Calculated properties

Task: estimate the OFR2 result for Sr2RuH6 (Fm-3m) (remark: doubtful: it includes the strain energy of another functional's geometry).
Answer: E_f -0.7 eV per atom

Task: estimate the r2SCAN meta-GGA result for a (10-11) film of Fe3SnGe (about 8 Å thick (on the ordered crystal's own axes), with Os for the outermost Fe).
Answer: DOS within ~0.2 eV of EF 0.523 states/eV per atom, spin polarisation of the electronic states near the Fermi level -5.63 % and maximum site-projected spin moment 2.466 Bohr magnetons

Q: What does sX-LDA give for the (100) surface of NaBeP (#129) (thickness t = 13.1 Å)?
A: The calculated bandgap is 1.6 eV.

Q: What does DFT-LDA give for a V(In)⁰ center (site 3 of 3) in a sheet of In7GaSe8 (supercell size: 32 atoms, reference: pure elements) (remark: doubtful: it includes the strain energy of another functional's geometry)?
A: The E_form is 2.5 eV.

Q: What does HSE06 hybrid DFT give for Sc3Ru2Ir (#164)?
A: The DOS within ~0.4 eV of EF is 0.423 states/eV per atom.

Task: estimate the HSE06 hybrid DFT result for a C(i)⁰ center in Hf4Nb2C3N3 (#10) (supercell size: 24 atoms, reference: pure elements) (remark: doubtful: it includes the strain energy of another functional's geometry).
Answer: E_form 5.5 eV

Task: estimate the HISS result for the (100) surface of IrCo7Ni2 (#12) (thickness t = 18.7 Å) (remark: doubtful: it includes the strain energy of another functional's geometry).
Answer: E_surf 2.1 J m⁻²

Task: estimate the r2SCAN+SOC result for the (11-20) surface of CdInSbS (#160) (thickness t = 4.4 Å) (remark: doubtful: it includes the strain energy of another functional's geometry).
Answer: E_surf 0.3 J m⁻²

Q: What does optPBE-vdW give for the (110) surface of LaYInGa (#99) (thickness t = 7.8 Å)?
A: The DOS within ~0.2 eV of EF is 1.225 states/eV per atom.

Task: estimate the HSE06 hybrid DFT result for a Ge(Sn) center (site 2 of 2) in CdSn3Se4 (#123) (sublattice concentration 1/12) (remark: doubtful: it includes the strain energy of another functional's geometry).
Answer: substitutional energy 0.2 eV

Q: What does SOGGA give for MgMnVP2O8F2 (#2)?
A: The maximum site-projected spin moment is 4.018 Bohr magnetons.

Q: What does r2SCAN+SOC give for the (110) surface of Ir2Si (#225) (thickness t = 11.9 Å)?
A: The calculated bandgap is 0.0 eV.